Computed values

r2SCAN+U+rVV10 gives Fr2CrI6 (Fm-3m) a ΔHf of -1.0 eV atom⁻¹.